Computed values

formula	space group	method	magnetic moment [μ_B/atom]
CeTa2B2N2	R-3m, No. 166	PBE	0.00